Within r2SCAN, La5TaN6 (C2/m) is found to have a perceptual lightness L* of 54, a color coordinate a* of -1, a b* of -6 and a CIELAB chroma C* of 6.

Within r2SCAN, rutile palladium dioxide is found to have a principal EFG component Vzz at the O site of -19.3 ×10²¹ V/m², an electric field gradient asymmetry η at the oxygen nucleus of 0.12, an unsigned quadrupole coupling constant (QCC) of O of 11.9 MHz and a highest pure quadrupole resonance frequency of oxygen of 3.57 MHz.